crystal & symmetry & functional & result \\
\hline
Sc$_{18}$Hf$_{4}$Zn$_{41}$ & P3, #143 & r²SCAN & formation energy -0.36 eV atom⁻¹ \\
monoclinic ULa$_7$Tl$_{16}$Cl$_{40}$ & Cm & r²SCAN+rVV10 & volume per atom 28.2 Å³/atom \\